Formula & Symmetry & System & Theory & Result \\
\hline
IrCo2Al & Immm & -0.5% uniaxial strain along [100] & DFT (PBEsol) & longest Al bond length in the first coordination shell 2.489 Å; mean ε$_{trans}$ 0.172 % \\
YScAlN$_{3}$ & Amm2, No. 38 & under an applied pressure of 4 GPa & DFT (r2SCAN) & longest Al bond length in the first coordination shell 2.269 Å; volumetric change -2.448 % \\